Calculated properties

Ge2SnClF7 (Cm) by vdW-DF-cx => conduction-band effective mass 1.17 m0
In$_{5}$AlAsP$_{5}$ (R3, #146) by PBEsol => conduction-band effective mass 0.07 m0
Ca2Pb4Te2Se3S (Pmmm) by r²SCAN-L => conduction-band effective mass 0.23 m0
Li$_{4}$Mg$_{4}$BiAs$_{3}$ (P-43m, #215) by PBEsol+D3 => conduction-band effective mass 0.19 m0
BaZnSeS (P2/m, #10) by PBEsol => conduction-band effective mass 0.32 m0
LiTaIrAl (F-43m, #216) by HSE06 => conduction-band effective mass 0.34 m0
InSiS$_{3}$ (C2/m, #12), 2D sheet, 1 layer by HSE06+D3 (remark: doubtful: this method may have relaxed the cell to another structure than the given one) => conduction-band effective mass 0.36 m0
CsLi$_{2}$BiBr$_{6}$ (R-3, #148) by r²SCAN+rVV10 => conduction-band effective mass 0.81 m0